Crystal, Symmetry, Method, Shear modulus [GPa], Tensile modulus [GPa]
K2Cu2GeSe4, Ibam, r²SCAN+rVV10, 14, 37
MnCd16Hg15O16Se16, No. 1, r2SCAN, 14, 39
Zr8N5, No. 166, r2SCAN, 84.4, 220
GdCaO2, No. 166, r2SCAN, 82, 205
AlRh2Fe2, No. 166, r2SCAN, 83, 217
Ga15MnCu16Se24S8, No. 1, r2SCAN, 31, 81
Ga6Ni6Mg, No. 191, r2SCAN, 64, 167
half-Heusler PtScSb, -, r2SCAN, 60, 156
SnSc2Sb, No. 63, r2SCAN, 37, 94
SrCu, P63/mmc, r²SCAN+rVV10, 11, 29
Ti2PbO6, No. 12, r²SCAN+U, 66, 173
Hf4N5, C2/m, r2SCAN, 139, 348
GaCaN, No. 129, r2SCAN, 57, 139
Sn3AlLa3, No. 12, r2SCAN, 29, 76
Al2BeSiN4, No. 121, r2SCAN, 149, 365
TlHf3N2, P63/mmc, r2SCAN, 100, 253
GeC6As2H18Cl4, No. 14, r²SCAN+rVV10, 6, 16
C15 Cr2Ti, -, PBEsol, 79, 211
Rh8NiSr7Te8O48, No. 1, r2SCAN, 43, 111
Fe2Zr3Si3, No. 63, r2SCAN, 95, 234
Zn3Ti3C, No. 227, r2SCAN, 98, 239
vacancy-ordered double perovskite rubidium hexachlorozirconate, No. 225, r²SCAN+rVV10, 10, 24
InBi, P4/nmm, r²SCAN+rVV10, 17, 44
Al4CuCo3, No. 123, r2SCAN, 109, 269